At the r²SCAN level, an O vacancy with 2 Al in place of Zr and Hf beside it near the interface of orthorhombic Hf0.5Zr0.5O2(100) on amorphous SiO2 (at a depth of 0.7 Å in orthorhombic Hf0.5Zr0.5O2, measured from interface 1) (remark: one site in one model; one charge is only metastable; the same calculation in HSE06 missed its lab check) shows an ε(0/-1) − E_VBM (orthorhombic Hf0.5Zr0.5O2) of 5.08 eV.